[AK13] Sr₂FeCuO₄ (strontium iron copper oxide) [C2/m], at a pressure of 4.5 GPa: calculated smallest direct gap = 1.230 eV
[mBEEF] ordered FeS₀.₅Te₀.₁₂₅Se₀.₃₇₅ [I4mm]: density of states within about 0.4 eV of the Fermi level = 0.591 states/eV per atom